compound & symmetry & method & volume per atom [Å³/atom] \\
\hline
O4Pt3Zn & No. 223 & r2SCAN meta-GGA & 11.8 \\